Simulation summary

[PBEsol] MgZrTe2 [P63/mmc], at 0.5 GPa (remark: doubtful: the gap is so narrow that the bands may be inverted): me* = 0.59 m0
[PBEsol] K4Na2SbBi [P-6m2, hexagonal] (remark: doubtful: the gap is so narrow that the bands may be inverted): me* = 0.07 m0
[LDA] C14H8Se2 [Pbca, orthorhombic], at 4 GPa: me* = 1.47 m0
[SCAN] B5AlN4As2 [R3, rhombohedral] (remark: doubtful): me* = 0.78 m0
[HSE06] BeZnSe2 [Pmc21]: me* = 0.19 m0
[vdW-DF3-opt2] H8NC3Cl [P2_1/c, monoclinic], under uniaxial strain of +2.4% in the [010] direction: me* = 1.90 m0
[PBEsol] Ag3TlHfS4 [P-43m, cubic] (remark: doubtful): me* = 0.50 m0
[vdW-DF] KTlO [C2/m, monoclinic], under uniaxial strain of +1.6% in the [100] direction: me* = 0.41 m0
[HLE17] AgAu3In4O8 [Imm2, orthorhombic]: me* = 0.37 m0
[LDA] KNaSr2Cl6 [R3], -2.4% biaxial strain in the (10-10) plane, other dimensions held: me* = 0.41 m0
[r²SCAN+D3(BJ)] C3H3BrN2O3 [P2_1/m, monoclinic]: me* = 4.57 m0
[rVV10] C8H10N14O4 [P-1, triclinic], -2% isotropic strain within the (001) plane (remark: doubtful): me* = 2.72 m0